MACE-MPA-0 (machine-learned potential) run on ordered Zn0.5Cd0.5Te (Pmc2_1) finished: energy of mixing from CdTe and ZnTe in the P63mc structure = 7.355 meV/atom